First-principles data

Calculations on the full screw dislocation in cubic GaSb (F4̄3m, No. 216) (Burgers vector b = 1/2⟨110⟩, ξ = ⟨110⟩, lowest-energy core configuration among those tried, dipole supercell, d_core–core = 21 Å) with HSE06 on r2SCAN geometries (remark: not checked against measurements; a split core, whose energy depends on the cell; the lowest core is split in two, so its energy depends on the cell) yield a line energy (core and elastic parts) of 0.600 eV/Å.
With DFT (r2SCAN), we obtain for the Lomer dislocation in cubic Si (Fd3̄m, No. 227) (Burgers vector 1/2⟨110⟩, line along ⟨110⟩, glide plane (001), core structure: 5/7 ring, dipole array with cores 19 Å apart) (remark: not checked against measurements; the crystal between the cell's cores is strongly sheared) a line energy (core and elastic parts) of 1.163 eV/Å, a prelogarithmic elastic factor of 0.675 eV/Å and an excess volume per unit length of 2.2 Å³/Å.